Q: What does optB88-vdW give for the sodium scandium hydride NaScH₄ (Cmcm, orthorhombic)?
A: The electron band mass is 1.15 m₀.

Q: What does vdW-DF give for Cd₄MgSe₂Te₃ (R3m, rhombohedral)?
A: The formation energy is -0.62 eV atom⁻¹.

Task: estimate the HSE06 result for Cs2ThPbSeS3 (Pm).
Answer: theoretical energy gap 2.43 eV

Task: estimate the optPBE-vdW result for the potassium sulfide KS (P6₃/mmc, hexagonal).
Answer: volume per atom 30.3 Å3/atom

Q: What does MN12-L give for intermetallic TiNi₅ (Cmmm, orthorhombic)?
A: The near-Fermi-level density of states (DOS, window half-width ≈ 0.2 eV) is 1.002 states/eV per atom.

Task: estimate the HSE06 result for the strontium iron carbide SrFe₂C₂ (I4/mmm, tetragonal).
Answer: formation energy 0.49 eV atom⁻¹

Q: What does SG4 give for CdIn₂GeAs₄ (I4̄2m, tetragonal)?
A: The C44 is 35.02 GPa, the Poisson's ratio from the Hill-averaged bulk and shear moduli is 0.307, the longitudinal wave speed c_L in a polycrystal is 4.084 km s⁻¹, the isotropic aggregate V_S is 2.156 km s⁻¹ and the elastic Debye temperature θ_D is 240.6 K.

Q: What does HSE06 give for Pb2MgS3 (P-3m1)?
A: The theoretical smallest valence-to-conduction band gap at the same k-point is 1.416 eV.

Q: What does PET-OMAD-S (machine-learned potential) give for the scandium indium nitride ScInN₂ (R3̄m, rhombohedral) (external pressure of 15 GPa)?
A: The Tr(κ_L)/3 at room temperature is 21.68 W/m·K, the basal-plane (⊥ c) lattice thermal conductivity at room temperature is 23.75 W/m·K, the lattice contribution to the c-axis thermal conductivity at room temperature is 17.55 W/m·K and the mean phonon thermal conductivity κ_ph at room temperature, excluding phonon-isotope scattering is 21.72 W/m·K.

Q: What does PBEsol give for InGa₅B₂Sb₈ (R3m, rhombohedral) (-2% uniaxial deformation along [112̄0]) (remark: without LO-TO splitting)?
A: The top zone-centre optical mode is 539 cm⁻¹.

Q: What does PBEsol give for W₂SeO₅ (I4/mmm, tetragonal)?
A: The isotropic aggregate V_S is 3.558 km s⁻¹ and the elastic Debye temperature θ_D is 473.8 K.

Task: estimate the r2SCAN result for the magnesium silicide Mg₂Si (P4/nmm, tetragonal).
Answer: unit-cell parameter a 4.165 angstrom, lattice parameter c 6.887 angstrom, theoretical density 2.132 g/cm³ and mean nearest-neighbor separation 2.688 angstrom
When Mg2Si (Fm-3m) is measured, the density is 1.94 g/cm³ (300 K).